FeCo₄ in #164, (101̄0) facet, d_slab = 8.5 Å | HSE06 hybrid DFT | electronic DOS in a window of about ±0.2 eV centered on the Fermi energy: 0.227 states/eV per atom | spin polarization near the Fermi level: 1.24 % | largest on-site spin moment: 3.218 Bohr magnetons
IrPdZnSn in #119, (100) facet, d_slab = 8.3 Å | r²SCAN+SOC (remark: doubtful) | electronic DOS in a window of about ±0.2 eV centered on the Fermi energy: 0.451 states/eV per atom
Y₃NiIn₅, (101̄0) slab, approximately 13 Å thick, indexed in the unit cell of the ordered structure | TASK | electronic DOS in a window of about ±0.2 eV centered on the Fermi energy: 0.393 states/eV per atom
YNiGa in #62, (010) facet, d_slab = 8.5 Å | rev-vdW-DF2 | electronic DOS in a window of about ±0.2 eV centered on the Fermi energy: 0.706 states/eV per atom
V₄Rh₅, (100) slab, ~8 Å thick ({110} of the parent cubic lattice), outermost Rh replaced by Co | DFT (PBEsol) | electronic DOS in a window of about ±0.2 eV centered on the Fermi energy: 1.225 states/eV per atom | spin polarization near the Fermi level: -2.23 % | largest on-site spin moment: 0.465 Bohr magnetons
L10 FeNi in #123, (110) facet, d_slab = 5.2 Å | WC | electronic DOS in a window of about ±0.2 eV centered on the Fermi energy: 1.018 states/eV per atom | spin polarization near the Fermi level: -63.19 % | largest on-site spin moment: 3.007 Bohr magnetons
MnPd₂Ga, (100) slab, ~8 Å thick ({110} of the parent tetragonal lattice), outermost Ga replaced by Cd | HSE06 hybrid DFT (remark: doubtful) | electronic DOS in a window of about ±0.2 eV centered on the Fermi energy: 0.306 states/eV per atom | spin polarization near the Fermi level: 2.98 %
ScFe₄P₂ in #136, (001) facet, d_slab = 8.8 Å | HSE06 hybrid DFT | electronic DOS in a window of about ±0.2 eV centered on the Fermi energy: 0.260 states/eV per atom | spin polarization near the Fermi level: -45.21 % | largest on-site spin moment: 2.979 Bohr magnetons
Ta₃B₂ in #127, (101) facet, d_slab = 7.2 Å | HSE12s | electronic DOS in a window of about ±0.2 eV centered on the Fermi energy: 0.361 states/eV per atom
Zr₂In in #194, (112̄0) facet, d_slab = 10.0 Å | DFT (PBEsol) | electronic DOS in a window of about ±0.2 eV centered on the Fermi energy: 1.221 states/eV per atom
NiCuAl₃, (112̄0) slab, thickness ≈ 8 Å, In substituted for the outermost Al | DFT (PBEsol) (remark: doubtful) | electronic DOS in a window of about ±0.2 eV centered on the Fermi energy: 0.549 states/eV per atom
MgPtPdAl in #216 | r²SCAN+SOC | electronic DOS in a window of about ±0.2 eV centered on the Fermi energy: 0.366 states/eV per atom | average band velocity magnitude at E_F: 8.754 10⁵ m/s
hafnium ditelluride (HfTe₂) in #166 | GAM | electronic DOS in a window of about ±0.2 eV centered on the Fermi energy: 0.261 states/eV per atom | average band velocity magnitude at E_F: 4.468 10⁵ m/s
Hf₂Ni₂Au in #127, (100) facet, d_slab = 6.9 Å | MS-PBEl | electronic DOS in a window of about ±0.2 eV centered on the Fermi energy: 0.644 states/eV per atom
NiAg2Al4 in I4mm | r2SCAN meta-GGA | electronic DOS in a window of about ±0.2 eV centered on the Fermi energy: 0.380 states/eV per atom
PdNi₂Al₃ in #123, (101) facet, d_slab = 11.1 Å | r2SCAN meta-GGA | electronic DOS in a window of about ±0.2 eV centered on the Fermi energy: 0.448 states/eV per atom
ScMnGe in #129 | PBEsol+SOC | electronic DOS in a window of about ±0.2 eV centered on the Fermi energy: 0.682 states/eV per atom | largest on-site spin moment: 2.120 Bohr magnetons | max. abs. orbital moment on a single atom: 0.015 Bohr magnetons
CaYCu₂Ge₂ in #164 | r2SCAN meta-GGA | electronic DOS in a window of about ±0.2 eV centered on the Fermi energy: 0.471 states/eV per atom
Nb2VC2 in C2/m, (001) surface, 16.5 Å film | DFT (PBEsol) | electronic DOS in a window of about ±0.2 eV centered on the Fermi energy: 0.600 states/eV per atom
Ca₄Mg in #87 | MVS | electronic DOS in a window of about ±0.2 eV centered on the Fermi energy: 0.948 states/eV per atom
CoPt2Ge4 in C2/m | DFT (PBEsol) | electronic DOS in a window of about ±0.2 eV centered on the Fermi energy: 0.324 states/eV per atom | Voigt–Reuss–Hill shear modulus: 69.74 GPa | polycrystalline Young's modulus (Hill): 180.3 GPa | VRH Poisson's ratio: 0.293 | polycrystalline P-wave velocity: 4.615 km/s | v_t (polycrystal): 2.497 km/s
MnP-type vanadium monosulfide | vdW-DF-cx | electronic DOS in a window of about ±0.2 eV centered on the Fermi energy: 0.931 states/eV per atom
CoPdSi4 in R-3m, (11-20) surface, 3.9 Å film | r2SCAN meta-GGA | electronic DOS in a window of about ±0.2 eV centered on the Fermi energy: 0.375 states/eV per atom
CaNiGa₂ in #63 | DFT-LDA | electronic DOS in a window of about ±0.2 eV centered on the Fermi energy: 0.468 states/eV per atom